DFT results

Task: estimate the r²SCAN+rVV10//rev-vdW-DF2 result for adsorbed NH3 on Al-terminated Al3Ti(110) (remark: the same calculation in rev-vdW-DF2 missed its lab check on binding energies).
Answer: G_ads (harmonic), 10 Pa, 200 °C 0.15 eV, G_ads (harmonic), 10 Pa, 300 °C 0.36 eV and G_ads (harmonic), 10 Pa, 400 °C 0.57 eV

Task: estimate the GGA-PBEsol result for a 3-atom In cluster on bare MgO(100) (lowest form found, unreacted with the surface) (remark: the same calculation in r2SCAN+rVV10 missed its lab check).
Answer: per-atom dissociation energy of the supported cluster into isolated adatoms 0.85 eV, adatom detachment energy (one atom, final state an isolated adatom) 1.23 eV and cluster binding energy per atom with respect to atoms in vacuum (> 0 if bound) 1.62 eV

Task: estimate the B2GP-PLYP-D3(BJ)//ωB97X-D3(BJ) result for the gas-phase dissociative electron attachment e⁻ + SbH2(SiMe3) → SbH2⁻ + SiMe3 (remark: not checked against measurements).
Answer: thermodynamic threshold (T = 0 K) 1.37 eV

Task: estimate the rev-vdW-DF2 result for an ordered monolayer of the thiol C6H5F9S (R-SH → RS* + ½ H2, R = 1H,1H,2H,2H-perfluorohexyl) on clean tungsten (110) surface (packing density 2.36 molecules/nm², 1 per supercell) (remark: this kind of calculation missed its lab check; such tilts were far too large).
Answer: chain tilt angle from the surface normal 66 °

Task: estimate the r²SCAN result for an H atom (neighbours Ga at 1.65 Å (which has 3 O), In at 2.05 Å (5 O); nearest O at 2.69 and 2.79 Å) at an O vacancy holding two H (charge +2; as one H on metal and a hydroxyl; the missing O was bonded to 1 In, 1 Ga and 2 Zn; nearest metals Ga at 1.8 Å, In at 2.1 Å, Zn at 2.4 Å, Zn at 2.5 Å and In at 3.5 Å) in amorphous InGaZnO4 (cooled at 270 K/ps) (remark: such values missed their lab check, which had only other elements; a learned potential made the glass).
Answer: ²H quadrupolar coupling constant (C_Q) 0.074 MHz and asymmetry parameter of the nuclear quadrupole interaction 0.11

Q: What does r²SCAN-D4//ωB97X-D3(BJ) give for the gas-phase dissociative ionization e⁻ + ZnFBr → ZnF + Br⁺ + 2 e⁻ (remark: not checked against measurements)?
A: The thermodynamic threshold (T = 0 K) is 15.66 eV.

Task: estimate the r²SCAN+rVV10 result for the band of the bend of OH bonded to Mo and Si (one mode per cell) at the reacting site after the step Mo(CO)6 → Mo(CO)5* + CO on α-cristobalite SiO2(101) surface with 4.9 single silanol groups per nm² (cell area 1.6 nm²) (remark: not checked against measurements; the product may have lower forms).
Answer: out-of-plane IR intensity per cell 49 km/mol

Q: What does ωB97M-V//ωB97X-D3(BJ) give for the process MoO2(NH2)(g) + e⁻ → MoO(NH2)(g) + O⁺(g) + 2e⁻ (remark: not checked against measurements)?
A: The thermodynamic threshold (T = 0 K) is 20.22 eV.

Q: What does transition-state theory on ωB97M-V//r²SCAN+rVV10 with a CCSD(T) cluster correction give for the etch step (*Si)3Si(OH) + HF(g) → (*Si)3SiF + H2O(g) (HF replacing OH) on Si(111), with one OH on each top Si atom (1.15 nm² cell) (remark: r2SCAN+rVV10 missed its lab check on barriers)?
A: The log10 of the reaction rate per free site (s⁻¹) from the gas at 1 Torr and 25 °C is -3.7, the log10 of the reaction rate per free site (s⁻¹) from the gas at 1 Torr and 250 °C is -1.4, the log10 of the reaction rate per free site (s⁻¹) from the gas at 1 Torr and 600 °C is -0.1, the log10 of the kinetic constant in s⁻¹ for the adsorbed molecule passing over the barrier at 25 °C is -3.6, the log10 of the kinetic constant in s⁻¹ for the adsorbed molecule passing over the barrier at 250 °C is 3.3 and the log10 of the kinetic constant in s⁻¹ for the adsorbed molecule passing over the barrier at 600 °C is 6.9.

Task: estimate the DFT-LDA result for tetragonal ZrO2:Ge (P42/nmc, Ge at 6.25% of cations) (epitaxially strained to the (111) plane of the polar phase at -1% biaxial strain, in its own lowest-energy orientation, single Zr30Ge2O64 SQS) (remark: the same calculation in r2SCAN+rVV10 missed its lab check; functionals disagree widely).
Answer: mean strain-clamped static permittivity, electronic plus ionic 34.0, static κ normal to the film at fixed strain, fourfold axis about 55° off the film normal 37.9, smallest principal component of the clamped static dielectric tensor 22.2, second-largest principal static permittivity at constant strain 34.2 and ε_max^S (static, largest principal value) 45.7

Q: What does r²SCAN with HSE06 band edges give for interstitial Ti in ferroelectric LiTaO3 (space group R3c) (remark: a lower state may be missing; the guest may have taken a host atom's site; a further charge may be stable)?
A: The most positive stable charge state is 4 e and the lower limit of the stable charge states is 0.00 e.

Task: estimate the PBEsol + Kubo-Greenwood result for Ti lattice sites left vacant at random in TiSi2 (space group Cmcm) (Ti-site fraction 18%, overall site fraction 6.1/100, no phonons, direction-averaged) (remark: not checked against measurements).
Answer: electrical resistivity in the T → 0 limit 164 uOhm cm and concentration-normalised residual resistivity of the defects 27 μΩ cm per % of sites

Task: estimate the ωB97M-V//ωB97X-D3(BJ) result for the gas-phase dissociation HfCl2Br → HfClBr + Cl (remark: not checked against measurements; spin-contaminated).
Answer: bond dissociation energy at 0 K 5.04 eV

Q: What does HSE06 on r²SCAN+rVV10 geometries give for a free-standing (001) slab of polar orthorhombic (Pca21) HfO2 with 6 cation layers (polar c axis, 1 HCl adsorbed on each surface per 26 Å² cell, surfaces labeled by the as-cut polarization) (remark: not checked against measurements)?
A: The bulk energy difference ΔE, parent phase minus monoclinic (P21/c) phase is 72.4 meV per cation.

Task: estimate the scalar-relativistic r²SCAN result for a free pair of neutral gallium and iridium atoms (lowest state found, repulsive part of V(R), classical collision of moving Ga with stationary Ir, lab-frame projectile energy) (remark: not checked against measurements).
Answer: Sn(E = 136 eV) 241 eV Å², Sn(E = 409 eV) 468 eV Å², Sn(E = 1363 eV) 890 eV Å² and Sn(E = 4088 eV) 1510 eV Å²

Task: estimate the RPBE-D3(0) on r²SCAN+rVV10 geometries result for an isolated Br atom on unsupported monolayer WS2 (1H phase) with one upper-surface S vacancy (remark: r2SCAN+rVV10 missed the one such barrier measured; bonds of the sheet break open; partly strain, at r2SCAN+rVV10's lattice constant).
Answer: TS energy for crossing the sheet (free-atom reference) 6.53 eV and energy relative to ½ Br2 (at the transition state for passing through) 7.64 eV